FeRuAl6 in Pmn21
functional: B1WC
remark: doubtful: it includes the strain energy of another functional's geometry
energy of mixing from FeAl3 and RuAl3 in the P42/mnm structure: 4.728 meV/atom